{"compound": "V-Ni-Pt compound VNi3Pt6", "space_group": "P21/m", "method": "DFT (r2SCAN)", "saturation magnetic polarisation J_s [T]": 0.22, "spin polarization at the Fermi level [%]": -51}
{"compound": "barium silver tungsten oxide (BaAgW2O8)", "space_group": "P-1", "method": "DFT (r2SCAN)", "shear modulus μ [GPa]": 30.2, "Young's modulus [GPa]": 78.4, "Poisson's coefficient ν": 0.30, "ρ_calc [g/cm³]": 6.71, "modulus of hydrostatic compression [GPa]": 52.4, "elastic anisotropy (universal index)": 3.2}